First-principles data

At the PET-OMAD-S (machine-learned potential) level, orthorhombic tungsten diphosphide (-2% biaxial strain in the (001) plane) shows a lowest zone-center optical phonon frequency (negative if imaginary) of 156.5 cm⁻¹. At the r²SCAN+D3(BJ) level, InAlO3 in Cmc21, orthorhombic (remark: without LO-TO splitting) shows a top zone-centre optical mode of 804 cm⁻¹.